DFT results

Ta3CoAl2C in Fd-3m | r²SCAN | bulk modulus 229 GPa